We ran PET-OMat-S (machine-learned potential) on VAu [Pm-3m] and found that its energy relative to the P21/m structure is 141.8 meV/atom.
We ran HSE06 on La2NiCu [P4/mmm] (remark: doubtful: it includes the strain energy of another functional's geometry) and found that its energy relative to the P21/m structure is 44.85 meV/atom.
We ran RPA@r2SCAN on AlSBr [R3m] and found that its energy relative to the P21/m structure is -2.17 meV/atom.